Relaxed structures from a DFT study of Bi on Ag's site at the 1/2⟨110⟩ edge dislocation in Ag (Fm-3m)

They can include metastable forms and reference structures, such as a clean host or a free molecule. Learned potentials proposed many of the starting structures, and made any amorphous part.

The defect in the perfect supercell (Ag287Bi), relaxed in PBEsol with the first 48 atoms held:
288
Lattice="22.9323 0 0 11.4661 21.0646 0 0 0 9.93" pbc="T T T"
Ag 5.733 7.022 0
Ag 8.6 7.022 0
Ag 11.466 7.022 0
Ag 14.333 7.022 0
Ag 10.033 2.341 0.828
Ag 18.633 9.362 0.828
Ag 21.499 9.362 0.828
Ag 24.366 9.362 0.828
Ag 21.499 16.384 0.828
Ag 8.6 4.681 1.655
Ag 11.466 4.681 1.655
Ag 20.066 11.703 1.655
Ag 22.932 11.703 1.655
Ag 10.033 0 2.483
Ag 7.166 7.022 2.483
Ag 10.033 7.022 2.483
Ag 12.899 7.022 2.483
Ag 21.499 14.043 2.483
Ag 17.199 9.362 3.31
Ag 20.066 9.362 3.31
Ag 22.932 9.362 3.31
Ag 25.799 9.362 3.31
Ag 10.033 4.681 4.138
Ag 21.499 11.703 4.138
Ag 5.733 7.022 4.965
Ag 8.6 7.022 4.965
Ag 11.466 7.022 4.965
Ag 14.333 7.022 4.965
Ag 10.033 2.341 5.793
Ag 18.633 9.362 5.793
Ag 21.499 9.362 5.793
Ag 24.366 9.362 5.793
Ag 21.499 16.384 5.793
Ag 8.6 4.681 6.62
Ag 11.466 4.681 6.62
Ag 20.066 11.703 6.62
Ag 22.932 11.703 6.62
Ag 10.033 0 7.448
Ag 7.166 7.022 7.448
Ag 10.033 7.022 7.448
Ag 12.899 7.022 7.448
Ag 21.499 14.043 7.448
Ag 17.199 9.362 8.275
Ag 20.066 9.362 8.275
Ag 22.932 9.362 8.275
Ag 25.799 9.362 8.275
Ag 10.033 4.681 9.103
Ag 21.499 11.703 9.103
Ag 2.891 0.011 0.001
Ag 5.745 0.005 0.004
Ag 8.603 0.003 0.001
Ag 11.461 0.002 0.003
Ag 14.317 0.004 0.007
Ag 17.171 0.012 0.005
Ag 0.045 0.074 0.009
Ag 20.017 0.074 0.011
Ag 8.595 14.016 0.015
Ag 11.473 14.017 0.012
Ag 14.338 14.041 0
Ag 22.93 14.042 0
Ag 25.796 14.042 -0.001
Ag 28.662 14.039 0.005
Ag 4.31 2.347 0.83
Ag 7.171 2.345 0.828
Ag 12.893 2.344 0.832
Ag 15.752 2.347 0.834
Ag 1.45 2.37 0.826
Ag 18.611 2.37 0.829
Ag 21.497 2.371 0.818
Ag 7.165 9.357 0.832
Ag 10.032 9.355 0.834
Ag 12.901 9.357 0.832
Ag 15.765 9.365 0.829
Ag 27.233 9.366 0.829
Ag 12.911 16.379 0.835
Ag 15.777 16.383 0.822
Ag 18.639 16.383 0.823
Ag 24.36 16.382 0.824
Ag 27.222 16.383 0.828
Ag 30.086 16.378 0.838
Ag 10.034 16.314 0.889
Ag 20.062 4.697 1.647
Ag 22.934 4.697 1.648
Ag 2.873 4.691 1.656
Ag 5.737 4.684 1.656
Ag 14.328 4.685 1.658
Ag 17.192 4.69 1.657
Ag 8.598 11.691 1.666
Ag 11.467 11.692 1.666
Ag 14.332 11.704 1.658
Ag 17.201 11.702 1.653
Ag 25.797 11.701 1.654
Ag 28.664 11.703 1.658
Ag 11.514 18.727 1.718
Ag 14.364 18.729 1.657
Ag 17.216 18.727 1.656
Ag 20.071 18.725 1.655
Ag 22.927 18.724 1.655
Ag 25.782 18.725 1.658
Ag 28.632 18.73 1.662
Ag 31.48 18.727 1.722
Ag 1.454 0.014 2.479
Ag 4.316 0.005 2.487
Ag 7.174 0.004 2.486
Ag 12.889 0.004 2.488
Ag 15.745 0.007 2.491
Ag 18.606 0.015 2.485
Ag 21.497 0.01 2.465
Ag 4.302 7.026 2.482
Ag 15.763 7.025 2.483
Ag 18.63 7.026 2.481
Ag 21.498 7.03 2.477
Ag 24.366 7.026 2.481
Ag 10.034 14.018 2.514
Ag 12.9 14.042 2.49
Ag 15.77 14.042 2.477
Ag 18.636 14.041 2.479
Ag 24.363 14.041 2.48
Ag 27.227 14.042 2.481
Ag 30.099 14.041 2.492
Ag 2.875 2.345 3.313
Ag 5.739 2.345 3.314
Ag 8.601 2.343 3.311
Ag 11.461 2.343 3.314
Ag 14.323 2.346 3.317
Ag 17.186 2.348 3.316
Ag 20.06 2.349 3.293
Ag 22.934 2.349 3.293
Ag 5.733 9.364 3.312
Ag 8.599 9.358 3.316
Ag 11.466 9.358 3.316
Ag 14.332 9.363 3.312
Ag 11.474 16.376 3.338
Ag 14.348 16.381 3.306
Ag 17.211 16.382 3.303
Ag 20.07 16.383 3.307
Ag 22.93 16.382 3.308
Ag 25.791 16.381 3.306
Ag 28.653 16.382 3.312
Ag 31.525 16.377 3.339
Ag 4.304 4.684 4.139
Ag 7.17 4.684 4.139
Ag 12.896 4.684 4.14
Ag 15.761 4.684 4.14
Ag 18.631 4.683 4.132
Ag 21.498 4.692 4.122
Ag 24.366 4.683 4.133
Ag 7.165 11.701 4.142
Ag 12.901 11.701 4.143
Ag 15.771 11.7 4.136
Ag 18.636 11.7 4.135
Ag 24.362 11.7 4.137
Ag 27.228 11.7 4.137
Ag 12.937 18.724 4.136
Ag 15.79 18.724 4.136
Ag 18.644 18.725 4.137
Ag 21.499 18.724 4.138
Ag 24.354 18.724 4.139
Ag 27.209 18.724 4.139
Ag 30.061 18.725 4.14
Ag 32.965 18.724 4.138
Ag 10.034 11.692 4.153
Ag 0.007 0.007 4.938
Ag 20.058 0.008 4.938
Ag 2.88 0.002 4.964
Ag 5.742 0.003 4.97
Ag 8.602 0.002 4.967
Ag 11.462 0.001 4.968
Ag 14.321 0.002 4.973
Ag 17.184 0.003 4.969
Ag 17.2 7.021 4.963
Ag 20.066 7.026 4.959
Ag 22.933 7.026 4.959
Ag 25.799 7.02 4.963
Ag 8.598 14.035 4.983
Ag 11.472 14.035 4.983
Ag 14.345 14.036 4.959
Ag 17.209 14.038 4.958
Ag 20.07 14.041 4.962
Ag 22.931 14.041 4.964
Ag 25.793 14.04 4.962
Ag 28.657 14.039 4.963
Ag 1.433 2.343 5.784
Ag 4.305 2.342 5.795
Ag 7.17 2.343 5.796
Ag 12.896 2.343 5.797
Ag 15.762 2.342 5.798
Ag 18.632 2.342 5.785
Ag 21.498 2.366 5.762
Ag 7.165 9.357 5.795
Ag 10.033 9.354 5.798
Ag 12.902 9.358 5.794
Ag 15.769 9.359 5.792
Ag 27.23 9.358 5.793
Ag 10.035 16.374 5.811
Ag 12.926 16.369 5.791
Ag 15.787 16.377 5.784
Ag 18.643 16.38 5.787
Ag 24.358 16.38 5.79
Ag 27.216 16.379 5.789
Ag 30.078 16.37 5.797
Ag 2.868 4.681 6.617
Ag 5.735 4.683 6.621
Ag 14.331 4.682 6.622
Ag 17.2 4.68 6.617
Ag 20.065 4.692 6.61
Ag 22.934 4.693 6.609
Ag 8.598 11.686 6.628
Ag 11.47 11.686 6.628
Ag 14.34 11.693 6.618
Ag 17.204 11.699 6.617
Ag 25.795 11.7 6.619
Ag 28.659 11.694 6.62
Ag 11.518 18.721 6.555
Ag 14.366 18.719 6.614
Ag 17.217 18.724 6.618
Ag 20.071 18.725 6.621
Ag 22.927 18.724 6.62
Ag 25.782 18.722 6.62
Ag 28.634 18.72 6.619
Ag 31.485 18.721 6.558
Ag 1.446 0.006 7.438
Ag 4.311 0.001 7.448
Ag 18.622 0.005 7.44
Ag 21.499 0.07 7.387
Ag 4.299 7.018 7.446
Ag 15.767 7.019 7.447
Ag 18.631 7.027 7.443
Ag 21.5 7.029 7.441
Ag 24.367 7.026 7.443
Ag 12.921 14.014 7.447
Ag 15.78 14.037 7.442
Ag 18.639 14.04 7.443
Ag 24.361 14.04 7.447
Ag 27.222 14.037 7.446
Ag 7.172 0.002 7.452
Ag 12.893 0.001 7.452
Ag 15.755 0.001 7.454
Ag 10.035 14.013 7.458
Ag 30.082 14.014 7.45
Ag 2.87 2.345 8.271
Ag 5.737 2.342 8.276
Ag 8.602 2.342 8.276
Ag 11.465 2.342 8.277
Ag 14.329 2.342 8.281
Ag 17.194 2.343 8.276
Ag 20.059 2.367 8.264
Ag 22.936 2.368 8.261
Ag 5.73 9.357 8.277
Ag 8.598 9.353 8.28
Ag 11.468 9.354 8.28
Ag 14.336 9.358 8.276
Ag 11.515 16.311 8.265
Ag 31.487 16.31 8.267
Ag 14.361 16.372 8.271
Ag 17.215 16.38 8.269
Ag 20.071 16.383 8.272
Ag 22.928 16.382 8.275
Ag 25.787 16.379 8.272
Ag 28.641 16.373 8.275
Ag 4.302 4.681 9.102
Ag 7.168 4.682 9.102
Ag 12.899 4.682 9.104
Ag 15.764 4.682 9.103
Ag 18.629 4.695 9.097
Ag 21.499 4.7 9.093
Ag 24.369 4.694 9.096
Ag 7.163 11.69 9.109
Ag 10.033 11.684 9.113
Ag 12.903 11.689 9.109
Ag 15.768 11.702 9.103
Ag 18.633 11.702 9.101
Ag 24.364 11.702 9.103
Ag 27.23 11.703 9.103
Ag 12.991 18.725 9.101
Ag 15.804 18.726 9.102
Ag 18.646 18.725 9.103
Ag 21.499 18.724 9.103
Ag 24.352 18.724 9.103
Ag 27.194 18.723 9.104
Ag 30.008 18.724 9.105
Bi 32.965 18.724 9.103
Ag 17.196 7.026 9.929
Ag 20.064 7.03 9.925
Ag 22.934 7.031 9.926
Ag 25.802 7.027 9.929
Ag 17.203 14.042 9.925
Ag 20.067 14.042 9.928
